DFT results

C interstitial near the nitrided SiO2–4H-SiC(11-20) interface, 0.9 Å into amorphous SiO2 from interface 2, bonded to 1 N at charge +2 and to 1 H + 1 O + 2 Si at charge -2; DFT-HSE06 (remark: one site in one model; one charge is only metastable; includes a wider rearrangement of the stack; the defect moves or rebonds away from this site; this method missed its lab check); thermodynamic charge-state transition energy (-1/-2) measured from the valence band top of 4H-SiC 3.63 eV; E_CBM − ε(-1/-2) in 4H-SiC -0.49 eV; thermodynamic charge-state transition energy (-1/-2) measured from the valence band top of amorphous SiO2 6.22 eV; separation between the amorphous SiO2 conduction-band edge and the -1/-2 trap level, E_C − E_t 1.25 eV